DFT results

Crystal & Space group & Theory & Result & measured \\
\hline
BaCaMgP2 & Cmc21 & r2SCAN+rVV10 & average Bader volume of Ba 29.1 Å3; average Bader volume of Ca 14.1 Å3; average Bader volume of Mg 6.8 Å3; average Bader volume of P 40.5 Å3 & - \\
Ba6La2Co4O15 & Cc, No. 9 & r2SCAN+U & calculated energy gap 1.73 eV & - \\
C8H7BrO4 & P21/c, No. 14 & r2SCAN+rVV10 & hole effective mass at 22° from [10−1] 3.5 m_0; hole effective mass at 26° from [101] 6.1 m_0; hole effective mass along b 14 m_0 & - \\
MnRh2Ir5 & I4/mmm, No. 139 & DFT-r2SCAN & Ir–Ir nearest-neighbor distance 2.70 Å; d_NN(Mn–Ir) 2.70 Å; Rh–Rh nearest-neighbor distance 2.70 Å & - \\
Zn2SnSiP4 & I-4 & DFT-r2SCAN & CBM effective mass 0.49 m_0 & - \\
Ba3Sc2NpO9 & P-3m1, No. 164 & r2SCAN+U & convex hull distance ΔE_hull 0.0 meV/atom; density ρ 6.59 g/cm3 & - \\
SrAuSbSe3 & P21/m, No. 11 & r2SCAN+rVV10 & Sr 4d contribution to N(E_F) in states per eV per Sr atom 0.023; Au 5d contribution to N(E_F) in states per eV per Au atom 0.11; Sb 5s contribution to N(E_F) in states per eV per Sb atom 0.004; Sb 5p contribution to N(E_F) in states per eV per Sb atom 0.007; Se 4p contribution to N(E_F) in states per eV per Se atom 0.070 & - \\
La2Ag2O5 & C2/m, No. 12 & DFT-r2SCAN & cell volume per atom 15.2 A^3/atom & - \\
K2Pu2VS6 & C2/m, No. 12 & r2SCAN+rVV10 & average Bader volume of K 21.6 Å3; average Bader volume of Pu 19.1 Å3; average Bader volume of V 10.7 Å3; average Bader volume of S 31.1 Å3 & - \\
HfTa2Ga & Cmcm, No. 63 & DFT-r2SCAN & imaginary dielectric function ε_2 (interband only) at 0.5 eV 86; imaginary dielectric function ε_2 (interband only) at 0.75 eV 53; imaginary dielectric function ε_2 (interband only) at 1 eV 30; imaginary dielectric function ε_2 (interband only) at 1.25 eV 23; imaginary dielectric function ε_2 (interband only) at 1.5 eV 27; imaginary dielectric function ε_2 (interband only) at 2 eV 18 & - \\
schaurteite (Ca3Ge(SO4)2(OH)6·3H2O) & - & r2SCAN shifted to the HSE06 gap & ordinary index n_o at 589 nm (E ⊥ c) 1.59; n_c(589 nm) 1.61 & Ca3Ge(OH)6(SO4)2(H2O)3 (schaurteite): refractive index 1.581 (at 589 nm, along c); Ca3Ge(SO4)2(OH)6(H2O)3 (schaurteite, P-62c): refractive index 1.569 (at 589 nm, in the basal plane) \\
TaNb12Bi3 & Pmmm & DFT-r2SCAN & Nb–Nb nearest-neighbor distance 2.54 Å; d_NN(Ta–Nb) 2.91 Å; d_NN(Nb–Bi) 2.99 Å & - \\
Y6IrSe3S2 & C2/m, No. 12 & DFT-r2SCAN & bare conduction-electron plasma energy E_p 2.81 eV; minimum unscreened plasma energy over polarizations 2.20 eV; lowest volume plasmon energy E_p 16.60 eV; plasmonic quality factor −ε_1/ε_2 at 633 nm 0.05; solar-weighted absorptance of an optically thick sample 53 %; luminous transmittance of a 10 nm thick film 61 % & - \\
AsO2 & P21/m, No. 11 & r2SCAN+rVV10 shifted to the HSE06 gap & direct absorption onset at α = 1 μm⁻¹ 5.12 eV; calculated excess of the optical onset over the energy gap 0.15 eV; direct absorption onset at α = 10 μm⁻¹ 5.16 eV; direct optical absorption coefficient α at λ = 589 nm 0.00 per μm; ideal solar cell efficiency for a 0.5 μm thick absorber with direct absorption only 0.0 % & - \\
Ta2NiS6 & C2/m, No. 12 & r2SCAN+rVV10 & average Bader volume of Ni 12.0 Å3; average Bader volume of Ta 11.7 Å3; average Bader volume of S 22.6 Å3 & - \\
Fe3(PO4)2·8H2O & C2/m & DFT-HSE06 & calculated smallest direct band-gap energy E_g,dir 3.91 eV & - \\
Mg3RuRh2Sn3 & P-62m, No. 189 & DFT-r2SCAN & density of states at the Fermi level 0.41 per eV per atom & - \\
CaPdIn2 & Cmcm & DFT-r2SCAN & cell volume per atom 22.7 A^3/atom & - \\
La2Rh4Sb3 & Cmce, No. 64 & DFT-r2SCAN & average Bader charge of La 1.48 e; average Bader charge of Rh -0.74 e; average Bader charge of Sb 0.00 e & - \\
C15H11Cl2NO4 & P-1, No. 2 & DFT-HSE06 & calculated energy gap 2.82 eV & - \\
NbCoRuGa & F-43m & DFT-r2SCAN & density of states at the Fermi level 0.36 per eV per atom & - \\
Ba2CdRuO6 & C2/m, No. 12 & DFT-r2SCAN & calculated energy gap 0.00 eV & - \\
PtAgBi6 & R-3, No. 148 & r2SCAN+rVV10 & calculated energy gap 0.00 eV & - \\
Pu2AsS & R-3m, No. 166 & DFT-r2SCAN & absolute value of eQV_zz/h at the sulfur nucleus 1.76 MHz; position of the highest-frequency peak in the sulfur NQR spectrum 0.882 MHz & - \\